Simulation summary

PdPt2P (Cmcm) by r²SCAN -> optical dielectric constant (real part, 633 nm) -1.1, Im(ε) at 633 nm 23
SrPdBi (P63/mmc) by r2SCAN+rVV10 -> optical dielectric constant (real part, 633 nm) 3.9, Im(ε) at 633 nm 12
HoCu3Mn4O12 (Im-3) by r2SCAN+U -> optical dielectric constant (real part, 633 nm) 6.7, Im(ε) at 633 nm 4.1
ZrAu6In (C2/m) by r²SCAN -> optical dielectric constant (real part, 633 nm) -8.7, Im(ε) at 633 nm 26
Sr3Ag4Al2 (C2/m) by r²SCAN -> optical dielectric constant (real part, 633 nm) -8.5, Im(ε) at 633 nm 14
La2Pd3Sb (P63/mmc) by r²SCAN -> optical dielectric constant (real part, 633 nm) 6.5, Im(ε) at 633 nm 28
YZr4Ru5 (P4/mmm) by r²SCAN -> optical dielectric constant (real part, 633 nm) 1.8, Im(ε) at 633 nm 22
TaAgAl2 (P4/mmm) by r²SCAN -> optical dielectric constant (real part, 633 nm) -0.81, Im(ε) at 633 nm 18
Co2NiInC (P4/mmm) by r²SCAN -> optical dielectric constant (real part, 633 nm) 2.3, Im(ε) at 633 nm 16
LaY2Pd2 (P4/mbm) by r²SCAN -> optical dielectric constant (real part, 633 nm) -6.1, Im(ε) at 633 nm 19
Nb3Sb2S6 (P63/mcm) by r²SCAN -> optical dielectric constant (real part, 633 nm) 9.6, Im(ε) at 633 nm 13
ZrPdCu2 (Pmmn) by r²SCAN -> optical dielectric constant (real part, 633 nm) 5.0, Im(ε) at 633 nm 18